Computed values

* Ba2Cu3TaO6 [#193]: HSE calculated band gap 3.07 eV
* AcS [#225]: r²SCAN calculated band gap 0.00 eV
* fourfold vacancy in HfO2 at Δμ(O) = −1.9 eV: VASP (PBEsol, Makov-Payne) depth of the first electron 1.83 eV
* LiSrVS4 [I-4]: HSE calculated least direct gap 1.65 eV
* Ba3MgS3Br2 [#193]: r²SCAN energy of formation -2.22 eV/atom
* MgO: MgO with 1 B and 2 H added, and 1 Mg removed, in charge state +1, structure 5042a4: our DFT code (PBEsol) energy from the start -3.44 eV
* LiAgO2 [I4122]: r²SCAN+rVV10 calculated least direct gap 1.35 eV
* RbSnCl3 [Pnma]: r²SCAN+rVV10 density 3.56 g/cm³, energy above competing phases -7 meV/atom, cohesive energy 3.33 eV/atom
* BaRh2P2 [#139], (001) facet, another cut: GGA-PBE surface energy 0.72 J/m2
* Ge: germanium with 1 B and 1 N added, and 3 Ge removed, in charge state −1, structure 1dbf1c: our DFT code (PBEsol) energy from the start -0.44 eV
* Nd2NiAs2 [#115]: GGA-PBE energy of formation -1.14 eV/atom
* hexagonal CoNiP [P-62m]: r²SCAN net moment 0.00 μB/atom
* cubic CsHgCl3 [Pm-3m]: r²SCAN+rVV10 net moment 0.00 μB/atom
* LiGdOSe [#129], face: (0 0 1): r²SCAN, with faces that a learned potential relaxed and DFT didn't formation energy of a 5 nm particle, from slabs that a learned potential relaxed and DFT didn't -2.487 eV per atom
* RbAlO2 [#122]: DD-r²SCANH with spin-orbit coupling excess of the least direct gap over the band gap by DD-r2SCANH 0.00 eV
* BaTiF6 [#166]: r²SCAN hole self-trapping energy 1.42 eV, depth of the self-trapped hole's level 3.55 eV, hole hopping barrier 0.04 eV